Simulation summary

r²SCAN molecular dynamics run on initially clean Cu(110) with 1.4 S atoms added per nm², recoil ejection of S from the surface, 5.627 eV primary knock-on atom S in the topmost position, 5 S–Cu bonds to the slab, directed along the normal toward vacuum, 0.72 nm² cell, 0 K, one simulation finished: rise of the S (at 9.2 fs) = 0.52 Å, rise of the S (at 19.82 fs) = 1.06 Å, rise of the S (at 33.22 fs) = 1.58 Å, rise of the S (at 48.09 fs) = 2.02 Å, rise of the S (at 71.66 fs) = 2.54 Å, rise of the S (at 101.38 fs) = 3.01 Å